Relaxed structures from a DFT study of the aqueous cleavage of the Sc-O bond of Sc(OH)2(H2O)-OSi(OH)3 (a cluster model of a silicate of Sc) by F⁻; 3 further explicit waters

They can include metastable forms and fragments. Learned potentials proposed many of the starting structures.

The reactants' complex (1 F, 13 H, 10 O, 1 Sc and 1 Si atoms, charge -1, singlet), relaxed in B3LYP-D4 in a continuum of water:
26
pbc="F F F"
O -1.143 -1.132 2.307
Si -0.463 -2.011 1.102
O 1.117 -2.363 1.424
O -1.284 -3.443 1.226
O -0.613 -1.312 -0.338
Sc 0.003 0.147 -1.518
O 1.924 -0.172 -2.037
O -0.797 -0.282 -3.283
O 0.912 1.274 0.213
F -0.582 1.381 2.278
O -1.312 1.898 -1.433
O -2.267 2.706 0.88
O 2.958 -0.657 0.33
H -0.944 -0.151 2.319
H 1.81 -1.774 1.036
H -0.975 -4.171 0.668
H 2.132 -0.68 -2.834
H -1.729 -0.188 -3.524
H 0.347 1.35 1.043
H 1.734 0.821 0.491
H -2.033 1.931 -2.079
H -1.682 2.254 -0.566
H -2.127 3.65 1.046
H -1.639 2.227 1.498
H 3.92 -0.742 0.397
H 2.735 -0.562 -0.645

The products' complex (1 F, 13 H, 10 O, 1 Sc and 1 Si atoms, charge -1, singlet), relaxed in B3LYP-D4 in a continuum of water:
26
pbc="F F F"
O -1.64 -0.419 0.791
Si -1.314 -1.975 0.393
O -1.223 -2.135 -1.226
O -2.486 -2.997 0.937
O 0.011 -2.495 1.195
Sc 0.555 1.252 -1.675
O -1.374 1.39 -0.987
O -0.067 -0.359 -2.76
O 2.191 0.265 -0.97
F 1.034 2.59 -2.986
O 0.951 2.588 0.123
O 1.957 -0.679 1.503
O -0.008 1.206 2.249
H -1.598 0.296 0.048
H -0.766 -1.438 -1.807
H -3.344 -2.962 0.491
H -1.622 2.213 -0.543
H 0.606 -0.844 -3.259
H 2.473 -0.491 -1.505
H 1.433 0.011 1.957
H 1.885 2.78 0.3
H 0.6 2.174 0.955
H 2.078 -0.316 0.574
H 0.762 -1.846 1.309
H -0.415 1.597 3.037
H -0.68 0.595 1.855

An intermediate (1 F, 13 H, 10 O, 1 Sc and 1 Si atoms, charge -1, singlet), relaxed in B3LYP-D4 in a continuum of water:
26
pbc="F F F"
O 0.385 1.896 2.273
Si 1.121 0.571 1.632
O 2.718 0.985 1.792
O 0.842 -0.778 2.536
O 0.664 0.293 0.116
Sc -0.695 -1.06 -0.737
O 1.25 -2.103 -1.461
O -0.613 -2.26 0.93
O -2.315 0.044 -0.22
F -1.607 -2.344 -1.931
O -0.408 0.15 -2.672
O 1.576 1.785 -1.857
O -2.203 2.037 1.48
H -0.574 1.988 2.029
H 3.365 0.288 1.613
H 0.268 -1.434 2.026
H 2.027 -1.917 -0.911
H -1.454 -2.547 1.312
H -2.295 1.268 0.831
H 1.298 1.303 -1.023
H -0.203 -0.363 -3.468
H 0.318 0.819 -2.578
H 1.308 2.706 -1.725
H 1.222 -3.07 -1.548
H -2.82 1.84 2.2
H -3.176 -0.097 -0.637

An intermediate (1 F, 13 H, 10 O, 1 Sc and 1 Si atoms, charge -1, singlet), relaxed in B3LYP-D4 in a continuum of water:
26
pbc="F F F"
O 2.115 1.432 2.508
Si 1.111 0.305 1.878
O 1.913 -1.108 2.017
O -0.342 0.346 2.608
O 0.778 0.542 0.266
Sc -0.549 -1.054 -0.87
O 0.787 -0.878 -2.436
O 0.595 -2.397 0.173
O -1.867 -0.577 0.738
F -1.798 -2.297 -1.694
O -1.507 0.776 -1.851
O 2.607 0.772 -1.607
O -3.007 1.717 0.182
H 1.764 2.319 2.68
H 1.502 -1.764 1.36
H -1.058 -0.025 1.983
H 1.987 0.096 -2.046
H 0.188 -3.234 0.438
H -2.64 0.84 0.517
H 3.423 0.289 -1.409
H -2.054 1.313 -1.22
H -0.905 1.392 -2.293
H 1.555 0.713 -0.349
H 0.451 -0.622 -3.307
H -2.585 2.395 0.73
H -2.466 -1.29 1.005

The products' complex (1 F, 13 H, 10 O, 1 Sc and 1 Si atoms, charge -1, singlet), relaxed in B3LYP-D4 in a continuum of water:
26
pbc="F F F"
O 2.719 1.296 3.518
Si 1.907 0.714 2.212
O 2.058 -0.908 2.326
O 0.341 1.184 2.303
O 2.605 1.297 0.851
Sc -0.075 -0.929 -1.079
O 1.276 0.581 -1.259
O 1.022 -2.044 0.232
O -1.127 0.017 0.49
F 0.367 -2.044 -2.654
O -2.412 1.979 -0.719
O -1.365 0.296 -2.556
O -1.904 -2.334 -1.025
H 2.745 2.256 3.644
H 1.677 -1.412 1.529
H -0.268 0.757 1.61
H -1.838 1.009 -2.053
H 1.616 -2.712 -0.139
H -2.12 -2.791 -1.854
H -2.051 -0.193 -3.036
H -1.914 2.802 -0.604
H -1.937 1.297 -0.151
H 2.115 1.065 -0.009
H 1.082 1.318 -1.855
H -2.745 -1.981 -0.694
H -1.775 -0.517 0.972

The reactants' complex (1 F, 13 H, 10 O, 1 Sc and 1 Si atoms, charge -1, singlet), relaxed in B3LYP-D4 in a continuum of water:
26
pbc="F F F"
O -1.408 -0.051 2.761
Si -0.888 -1.35 1.901
O 0.618 -1.826 2.388
O -1.92 -2.538 2.423
O -0.926 -1.102 0.319
Sc -0.317 0.03 -1.216
O 1.397 -1.043 -1.526
O -1.541 -0.613 -2.645
O 0.914 1.385 0.152
F -0.943 2.263 1.706
O -1.794 1.664 -0.625
O 0.413 1.61 -2.711
O 2.561 -0.77 0.793
H -1.235 0.854 2.375
H 1.375 -1.485 1.851
H -1.701 -3.446 2.169
H 1.945 -0.841 -2.297
H -1.671 -0.195 -3.506
H 0.337 1.776 0.867
H 1.611 0.852 0.588
H -2.72 1.382 -0.641
H -1.605 1.97 0.314
H 0.528 1.33 -3.633
H 1.227 2.084 -2.479
H 3.505 -0.983 0.82
H 2.238 -0.958 -0.148

A reactant or product on its own (7 H, 7 O, 1 Sc and 1 Si atoms, singlet), relaxed in B3LYP-D4 in a continuum of water:
16
pbc="F F F"
O -0.132 0.197 2.012
Si 0.941 1.092 1.107
O 0.708 2.7 1.35
O 2.47 0.918 1.681
O 0.716 0.595 -0.393
Sc -0.36 -0.673 -1.479
O 0.755 -2.048 -2.282
O -1.607 0.225 -2.665
O -1.371 -1.436 0.277
H -0.171 0.307 2.974
H -0.132 3.085 1.061
H 2.876 0.041 1.634
H 0.63 -2.492 -3.133
H -1.9 -0.051 -3.544
H -2.337 -1.528 0.316
H -1.086 -0.931 1.083
